Calculated properties

According to r2SCAN, Zn$_7$Be$_7$Se$_{10}$S$_4$ (P3) has a density of 4.51 g/cm³, an energy above competing phases of 50 meV/atom and a cohesive energy of 3.57 eV/atom.

At the r2SCAN level, AlBBeO₄ (Cmcm, #63) shows a density of 3.62 g/cm³, an energy above competing phases of 99 meV/atom and a cohesive energy of 6.41 eV/atom.

At the r2SCAN+U level, Ca4V3O7 (R-3) shows a density of 4.23 g/cm³ and an energy above competing phases of 34 meV/atom.

According to r2SCAN+rVV10, IrSiTe (R-3m) (no spin) has a density of 9.77 g/cm³, a cohesive energy of 5.43 eV/atom and a states at Fermi level of 0.49 per eV per atom.

At the PBEsol level, FeRhGa$_2$ (Fm$\bar{3}$m) shows a density of 9.88 g/cm³, an energy above competing phases of 59 meV/atom and a states at Fermi level of 0.41 per eV per atom.

According to r2SCAN, Ba4Os3O12 (R-3m) has a density of 8.33 g/cm³, an energy above competing phases of -8 meV/atom, a cohesive energy of 5.62 eV/atom and a states at Fermi level of 0.37 per eV per atom.

At the r2SCAN level, VWNi$_2$ (P2$_1$/m) (no spin) shows a density of 11.71 g/cm³, a cohesive energy of 5.60 eV/atom and a states at Fermi level of 0.882 per eV per atom.

At the r2SCAN+rVV10 level, SrB$_2$O$_3$(OH)$_2$ (Cm) shows a density of 3.21 g/cm³, an energy above competing phases of 44 meV/atom and a cohesive energy of 5.73 eV/atom.

According to HSE06, Fe$_3$IrO$_6$ (Ia$\bar{3}$) has a density of 7.21 g/cm³ and an energy above competing phases of 44 meV/atom.

According to r2SCAN, InZrN (P4/nmm) has a density of 6.97 g/cm³, an energy above competing phases of 179 meV/atom, a cohesive energy of 5.42 eV/atom and a states at Fermi level of 0.30 per eV per atom.

At the r2SCAN level, CaAl$_2$TaS$_6$ (P2/m) shows a density of 3.65 g/cm³, an energy above competing phases of 87 meV/atom and a cohesive energy of 4.91 eV/atom.

According to r2SCAN, NaYbSiO$_4$ (Pnma) has a density of 5.38 g/cm³, an energy above competing phases of -34 meV/atom and a cohesive energy of 5.78 eV/atom.

At the r2SCAN+rVV10 level, Zn$_2$Nb$_2$Te$_5$ (P1) shows a density of 6.63 g/cm³, an energy above competing phases of 64 meV/atom and a states at Fermi level of 0.17 per eV per atom.

According to r2SCAN+U, HgNiO$_2$ (R$\bar{3}$m) has a density of 9.34 g/cm³.

According to r2SCAN, In$_6$ReO$_{12}$ (R$\bar{3}$) has a density of 7.57 g/cm³, an energy above competing phases of 43 meV/atom and a cohesive energy of 4.74 eV/atom.

At the r2SCAN level, AlSi (P2$_1$/m) shows a density of 2.41 g/cm³, an energy above competing phases of 82 meV/atom, a cohesive energy of 4.05 eV/atom and a states at Fermi level of 0.18 per eV per atom.